DFT results

- amorphous In-Ga-Zn oxide (In:Ga:Zn = 2:3:1), O atom (neighbours Ga at 1.85 Å (which has 5 O), Zn at 2.11 Å (4 O), In at 2.14 Å (4 O), Zn at 2.16 Å (4 O); 3.32 Å from the defect) at an O vacancy (charge +1; the missing O was bonded to 1 In, 1 Ga and 1 Zn; nearest metals In at 1.9 Å, Zn at 2.3 Å, Ga at 2.6 Å, In at 3.0 Å and In at 3.2 Å): DFT-r2SCAN (remark: a learned potential made the glass; this form is never the stable one in HSE06) s contribution to the local spin moment in the PAW sphere 0.004 electrons, atomic p spin population (PAW sphere) 0.046 electrons
- nitrogen incorporated in place of oxygen in an amorphous oxide of In, Ga and Zn in the atomic ratio 2:1:2, O site with d(O–Ga) = 1.82 Å and d(O–In) = 2.17, 2.27, 2.31 Å in the defect-free cell, ε_F at CBM, μ = ½E(N2) and ½E(O2): DD-PBE0 (remark: a learned potential made the glass; not checked against measurements, and a related check on crystals missed; a single hole may be bound too weakly; one site in one model) energy required to form the defect in charge state 0 4.80 eV
- the gas-phase dissociative ionization e⁻ + N2H → NH⁺ + N + 2 e⁻, parent molecule: diazenyl radical: r2SCAN-D4//ωB97X-D3(BJ) (remark: not checked against measurements; a ground state's spin is unsure; the neutral has a lower form) 0 K thermochemical threshold energy 19.54 eV
- surface-bound CH3NH2 on aluminum-terminated Al3Ta(110): detailed balance with unit sticking on RPBE//rev-vdW-DF2 (remark: the same calculation in rev-vdW-DF2 missed its lab check on binding energies) log10 of the desorption rate constant in s⁻¹ at 200 °C 10.9, log10 of the desorption rate constant in s⁻¹ at 300 °C 11.8, log10 of the desorption rate constant in s⁻¹ at 400 °C 12.4
- amorphous indium zinc oxide with an atomic In:Zn ratio of 1:5, Zn atom (bonded to 4 O at 1.90 to 2.00 Å), quenched, defect-free, sample ID 1: r2SCAN with semicore states (remark: such values missed their lab check; a learned potential made the glass) ⁶⁷Zn quadrupole coupling C_Q (eQV_zz/h) -17.2 MHz
- B19 WIr, monocrystalline with (011) top facet, current flow along [100], zero surface specularity: r2SCAN + a Boltzmann size-effect model (remark: not checked against measurements; its bulk resistivity comes from a calculation that missed its lab check) resistivity at 295 K for a film thickness of 5 nm 18.3 uOhm cm, resistivity at 295 K for a film thickness of 10 nm 15.2 uOhm cm, resistivity at 295 K for a film thickness of 20 nm 13.4 uOhm cm
- amorphous Si3N4 with surface densities of 4.3 NH2 and 4.3 NH per nm², reaction [C5H7O2]* + Ru(PhEt)(Et-chd) → [C5H7O2]Ru(PhEt)* + Et-chd (Ru(PhEt)(Et-chd) = (1-ethyl-1,4-cyclohexadiene)(ethylbenzene)ruthenium) at a full inhibitor layer of acetylacetone (enol) (bound by Hacac + NH2* → C5H7O2* + NH3; 3.4 per nm²), less one molecule per cell,, supercell area 1.16 nm², p_gas = 10 Pa: transition-state theory on rev-vdW-DF2//r2SCAN+rVV10 (remark: not checked against measurements; its edge-sharing tetrahedra may be unusually reactive; no saddle was found; one patch of a glass that a learned potential made; the products lie above the transition state; the slab has a lower form; with estimated vibrations) log10 of the reaction probability at 250 °C -20.6
- gas-phase electron-impact dissociative ionization e + CH2CHO → C2H3⁺ + O + 2e, parent molecule: vinoxy radical: B2GP-PLYP-D3(BJ)//ωB97X-D3(BJ) (remark: not checked against measurements) 0 K thermochemical threshold energy 13.95 eV